Simulation summary

the aqueous oxidation of the Ge-Ge bond of Ge(GeH3)2(OH)-GeH3 (a cluster model of germanium) by H2O2 with HCl, 3 further explicit waters, etchant at 1 mol/L, its parts already together, one-step oxidation | ωB97M-V/C-PCM//B3LYP-D4 (remark: this method missed its lab check) | ΔG of the reactant complex vs. separated reactants (25 °C): 11.3 kJ/mol | Gibbs energy of the transition state relative to the separated reactants (2 Ge-O bonds form, Ge-Ge breaks and O-O breaks, 25 °C): 127.5 kJ/mol | ΔG of the product complex vs. separated reactants (25 °C): -351.0 kJ/mol
Pca2₁ HfO₂ with 6.25% La on cation sites, compensated by vacancies on 1.56% of O sites, ε = -1% (biaxial), (001) film, Hf₃₀La₂O₆₃ SQS supercell, uniform P reversal, spacer and polar layers trading places | LDA (remark: not checked against measurements) | barrier height for polarization switching: 67.3 meV per formula unit | ΔE(reversed − initial), same dopant site occupancy: 36.4 meV per formula unit | Ps along c (ΔP/2): 52.2 μC/cm2
α-aluminum(III) oxide (R3̄c, #167), aluminum-site carbon, total spin moment of 0 μB in the -1 charge state and 1 μB in the -2 charge state, with a metastable structure in the -1 charge state | r2SCAN (remark: it has rearranged away from the named sites; one charge is never the lowest (negative U); this method missed its lab check) | (-1/-2) CTL above the VBM: 4.61 eV | (-1/-2) CTL below the CBM: 2.54 eV
amorphous In-Ga-O with In:Ga = 2:1, O atom (bonded to 4 In; 3.53 Å from the defect) at an O vacancy holding one H (charge +1; as H on metal; the missing O was bonded to 2 In and 1 Ga; nearest metals Ga at 1.9 Å, In at 2.1 Å, In at 2.7 Å, In at 3.3 Å and In at 3.5 Å) | LAK on r²SCAN geometries (remark: such values missed their lab check; a learned potential made the glass) | oxygen-17 quadrupolar coupling C_Q: -1.68 MHz
amorphous In-Ga-O with In:Ga = 1:2, O atom (neighbours Ga at 1.82 Å (which has 4 O), Ga at 1.93 Å (5 O), Ga at 2.01 Å (5 O)), non-defective cell, melt-quench realization 5, spectrum broadened by 1 eV, photon energies calibrated using the experimental ZnO peak | r²SCAN with half a core hole (remark: not checked against measurements; a learned potential made the glass) | σ_peak (O K-edge absorption, 1st of 2 peaks): 1.29 Mb | O K-edge XANES peak height (absolute cross section, 2nd of 2 peaks): 0.95 Mb
pristine In₀.₅Ga₀.₅As(110), etch step *AsH2 + *AsH → *As + AsH3(g) (AsH3 forming from AsH2 and a neighbouring AsH; once the site has reacted with 3 HCl), in-plane cell area of 1.46 nm² | HSE06-D3(BJ)//r²SCAN+rVV10 (remark: not checked against measurements; the alloy is an ordered stand-in; the initial surface may have a lower form; the product's form varies between like surfaces) | reaction energy to the pre-desorption adsorbed state: 0.82 eV
amorphous In-Zn-O with In:Zn = 2:1, O atom (bonded to 4 In at 2.12 to 2.55 Å), defect-free, melt-quenched sample 6 | r²SCAN with semicore states (remark: such values missed their lab check; a learned potential made the glass) | oxygen-17 quadrupolar coupling C_Q: 2.02 MHz
Si vacancy near the Al₂O₃/Si(001) interface, 8.6 Å into the Si from interface 2, the lower (001) face of Si against Al2O3, at a site bonded to 4 Si | HSE06 (remark: one site in one model; a broken-symmetry spin state; this method missed its lab check) | thermodynamic charge-state transition energy (0/-1) measured from the valence band top of amorphous Al₂O₃: 4.09 eV | EC − Et (0/-1, a-Al₂O₃): 1.35 eV
4H-carborundum (P6₃mc, #186), hydrogen interstitial defect neighboring silicon-site germanium, quasi-cubic (k) Si site, total magnetic moment 0 μB for q = +1 and 1 μB for q = 0, metastable configuration for q = +1 | HSE06 (remark: one charge is never the lowest (negative U); one vibration describes it poorly; from an extrapolated curve; such barriers missed their lab check, and real ones can be far lower) | classical barrier to electron trapping by the defect in charge state +1, from configuration-coordinate curves: 0.18 eV | Marcus-theory energy barrier to electron capture, initial charge +1: 0.19 eV | hole capture barrier from Marcus theory (initial charge state 0): 0.01 eV
second reaction intermediate in the oxidation of the Al–P bond of an AlCl₂(H₂O)-PH₂ cluster (model of AlP) by H₂O₂ in water, 3 further explicit waters, etchant at 1 mol/L, multistep oxidation; at this point: with the bond whole and a new group other than water on the metal | B3LYP-D4/C-PCM | distance between the central Al and the leaving P: 2.590 angstrom
amorphous-state HfOF₂, reaction HfI3* + F* + SiI4(g) → HfI4* + SiFI3(g) at a top Hf atom (originally bonded to 6 F), cell area 1.39 nm² | rev-vdW-DF2//r²SCAN+rVV10 (remark: not checked against measurements; a state may be metastable; one site of one small amorphous model) | ΔE of ligand uptake: 0.37 eV
α-cristobalite SiO2(101) with 4.9 single silanols per nm², loss peak (mostly the symmetric C-H stretch of CH3 bonded to N) in the infrared difference spectrum (after less before, reacting groups only, field normal to the surface, 20 cm-1 line width) of the step O-Mo(NMe2)3* → O-MoH(NMe2)2* + MeN=CH2 (earlier: Mo(NMe2)4 binds at O-H and loses NMe2 as HNMe2), 1.6 nm² cell | r²SCAN+rVV10 (remark: such values missed their lab check in r2SCAN+rVV10; the product may have lower forms) | harmonic vibrational frequency: 2956 cm⁻¹
amorphous In-Zn oxide (In:Zn = 1:1), Zn atom (bonded to 4 O; 3.54 Å from the defect) (the lower in coupling of 2 such) at an O vacancy (charge +2; the missing O was bonded to 1 In and 2 Zn; nearest metals Zn at 2.0 Å, In at 2.1 Å, Zn at 2.4 Å, Zn at 3.4 Å and Zn at 3.4 Å) | r2SCAN (remark: such values missed their lab check; a learned potential made the glass; includes a lasting rearrangement of the glass) | ⁶⁷Zn quadrupolar coupling constant C_Q: 15.7 MHz | asymmetry parameter η of the electric field gradient tensor: 0.83
Al₃Y (P6₃/mmc, #194), yttrium vacancy neighboring a carbon interstitial defect | LAK + defect scattering theory (remark: not checked against measurements; probably only metastable against splitting into two defects; another form has nearly the same energy) | orientationally averaged specific residual resistivity (dilute limit): 49.6 μΩ cm per at.%
amorphous In-Zn oxide (In:Zn = 1:5), O atom (bonded to 4 Zn; 3.46 Å from the defect) at an O vacancy (charge +2; the missing O was bonded to 4 Zn; nearest metals Zn at 2.0 Å, Zn at 2.1 Å, Zn at 2.3 Å, Zn at 2.5 Å and Zn at 3.3 Å) | HSE06 on r²SCAN geometries (remark: such values missed their lab check; a learned potential made the glass; includes a lasting rearrangement of the glass) | oxygen-17 quadrupolar coupling C_Q: -3.05 MHz
amorphous oxide with a metal composition of In:Ga:Zn = 1:1:4, Zn atom (bonded to 5 O at 1.97 to 2.48 Å), defect-free, melt-quenched sample 6 | LAK on r²SCAN geometries (remark: such values missed their lab check; a learned potential made the glass) | ⁶⁷Zn quadrupolar coupling constant C_Q: -18.5 MHz
amorphous InGaZnO4 with 6.9 OH per nm², Ti atom (in C6H14O2Ti; bonded to 2 O, and to 2 O of the surface) of the adsorbed product of the step O-H* + O-Ti(OiPr)3* → (O)2Ti(OiPr)2* + iPrOH (earlier: Ti(OiPr)4 binds at O-H and loses OiPr as iPrOH), coverage 0.86 per nm² | r²SCAN ΔSCF on r²SCAN+rVV10 geometries (remark: not checked against measurements; one small patch, and a learned potential made the glass; the surface is metastable, as it has a lower form; the product may have lower forms; less sure for a transition metal in a compound) | core-level Ti 2p3/2 binding-energy shift (relative to Ti bonded to 4 O in gaseous Ti(OiPr)4): -0.53 eV | initial-state part of the Ti 2p3/2 shift (relative to Ti bonded to 4 O in gaseous Ti(OiPr)4): 0.21 eV | final-state (screening) part of the Ti 2p3/2 shift (relative to Ti bonded to 4 O in gaseous Ti(OiPr)4): -0.74 eV
Ni (Fm-3m), Re on Ni's site next to a vacancy of Ni, in the lowest form on its migration path | PBEsol (remark: a rival form or path lies close; the same calculation in RPBE missed its lab check) | relaxation volume ΔV_rel: 0.2 Å³
A-type lanthanum sesquioxide, lanthanum-site germanium neighboring lanthanum-site germanium, charge -1, spin 1/2, about C1 symmetry, nucleus: Ge with 3 O at 1.78 to 1.82 Å, part of the defect and with the most spin | DD-PBE0 on HSE06 geometries (remark: this charge is never the stable one; the isotropic part lacks core polarization) | isotropic ⁷³Ge hyperfine constant: -508 MHz | ⁷³Ge axial hyperfine parameter b (defined by A∥ = a + 2b): -19.5 MHz
aqueous conversion of [Cd(C3H2O4)2(H2O)3]²⁻ (octahedral, singlet, ligand bound by 3 carboxyl O) to [Cd(C3H2O4)2(H2O)2]²⁻ (trigonal bipyramidal, singlet, ligand bound by 3 carboxyl O), balanced by liquid water; ligand, in any protonation state: malonate | ωB97M-V/SMD//B3LYP-D4 with no outer waters (remark: not checked against measurements) | change in standard Gibbs free energy at 25 °C: 3.2 kJ/mol
β-gallium sesquioxide (C2/m, #12), gallium-site zirconium neighboring gallium-site lithium, charge-state-specific ground-state geometry | HSE06 (remark: the supercell may bias an open shell's anisotropy; its two charges lie on unlike sites or axes; not checked against measurements) | ε(+1/0) − E_VBM at ΔV/V = -1.5% (hydrostatic): 0.767 eV | ε(+1/0) − E_VBM at ΔV/V = +1.5% (hydrostatic): 0.831 eV | Fermi level above EV at which the stable charge state changes between +1 and 0, with -2% biaxial strain in the (001) plane: 0.799 eV | Fermi level above EV at which the stable charge state changes between +1 and 0, with +2% biaxial strain in the (001) plane: 0.711 eV | ε(+1/0) − E_VBM under [100] uniaxial stress at -1% strain: 0.807 eV | ε(+1/0) − E_VBM under [100] uniaxial stress at +1% strain: 0.794 eV
Pca2₁ HfO₂ with 6.25% Ag on cation sites, compensated by vacancies on 4.69% of O sites, zero pressure, one Hf₃₀Ag₂O₆₁ SQS | LDA (remark: not checked against measurements) | one third of the trace of the optical dielectric tensor: 5.18
CaF2 (Fm-3m), Na on Ca's site next to interstitial H, charge 0, C2v symmetry, local vibrational mode: the 4th highest of 4, mostly of atoms other than the defect's H and Na | r2SCAN | fraction of the mode's kinetic energy on an F atom 1.13 Å from the defect's H (larger fraction of 2 such atoms): 0.50 | fraction of the mode's kinetic energy on an F atom 1.13 Å from the defect's H (smaller fraction of 2 such atoms): 0.50
(001)-oriented polar orthorhombic Hf₀.₅Zr₀.₅O₂ film (space group Pca2_1) between two short-circuited RuAl(110) electrodes, 8 cation planes thick, ordered alloy, CsCl-type RuAl strained to fit the film, abrupt single-domain model, polarization counted from cubic fluorite, with 1/2 O added and 1/2 H added for each outermost cation at its top interface, polarized toward the top interface | LDA on r²SCAN+rVV10 geometries (remark: not checked against measurements; includes any change in the interface's reconstruction) | energy change from the stoichiometric interface relative to O₂ and H₂ at 0 K, uncorrected: -4.89 eV per OH added
GaP (F-43m) with Mg replacing 1.56% of the Ga atoms (3.9×10²⁰ cm⁻³), periodically repeated neutral dopants, lattice constants fixed at the undoped r2SCAN values, no SOC | LAK on r²SCAN geometries (remark: not checked against measurements) | εv − εF: 0.124 eV | energy difference between the conduction band edge and the Fermi level (Ec − EF): 2.358 eV
the gas-phase dissociative electron attachment e⁻ + LaCl2(NEt2) → LaCl2⁻ + NEt2 | B2GP-PLYP-D3(BJ)//ωB97X-D3(BJ) (remark: not checked against measurements) | minimum energy thermochemically required for the reaction at 0 K: 2.50 eV
NaCl-type SrO with 1 Be substituted for Sr per 16 formula units, space group R3m, zero stress, pseudocubic axes with a ≤ b ≤ c | PBEsol (remark: the same calculation in r2SCAN+rVV10 missed its lab check) | soft-mode frequency along the a axis: 207 cm⁻¹ | soft-mode wavenumber along b: 207 cm⁻¹ | soft-mode wavenumber along c: 207 cm⁻¹ | fraction of the a-axis ionic permittivity due to the soft mode: 0.34 | relative contribution of the soft mode to the lattice dielectric constant along b: 0.34 | c-axis soft-mode contribution normalized to the c-axis ionic dielectric constant: 0.34
gaseous SiH2(iPr), name: dihydrido(isopropyl)silicon | binary-encounter-Bethe (BEB) theory on G0W0 levels//ωB97X-D3(BJ) (remark: this method missed its lab check) | peak electron-impact total ionization cross section (TICS): 13.4 Å²
elemental tantalum (Ta) (Im3̄m, #229), interstitial helium diffusion, path: the lowest for long-range travel | PBEsol (remark: this method missed its lab check) | migration volume ΔVm = ∂Em/∂P: 0.4 Å³ | strain derivative of the migration barrier for biaxial strain in the (110) plane (tensile positive), minimum over orientations: -18 meV/% | biaxial strain sensitivity of the activation energy for migration, (110) plane, tension positive, signed maximum over orientations: 9 meV/% | change in migration barrier per unit tensile strain, uniaxial stress along [100]: -1 meV/%
oxidation of the Si-H bond of Si(OSiH₃)(SiH₃)₂-H by H₂SO₅ in aqueous solution, Si(OSiH₃)(SiH₃)₂-H modelling native SiOx on Si, 3 additional explicit water molecules, 1 M preassociated etchant, single-step oxidation | ωB97M-V/C-PCM//B3LYP-D4 (remark: this method missed its lab check) | Gibbs energy of activation at 25 °C taken as the largest increase from the reactants or any preceding minimum: 130.9 kJ/mol | log10 of the Eyring rate constant per bond (s⁻¹) at 25 °C and 1 M preassociated etchant: -10.1
Si₂Ge-back-bonded Ge dangling bond near the interface of SiO₂ with strain-free Si₀.₇₅Ge₀.₂₅(001), 1.4 Å into the Si0.75Ge0.25 from interface 1, total charge +1, reaction: Ge-H + H on an anion → bare Ge + H2 | r2SCAN (remark: one path at one site in one model; the same calculation in HSE06 missed its lab check) | reverse barrier: 0.33 eV
single rhenium atom on the (100) face of iridium | RPBE (remark: the same calculation in r2SCAN+rVV10 missed its lab check on metal adatoms) | energy of adsorption from the free atom (negative for stable adsorption): -6.100 eV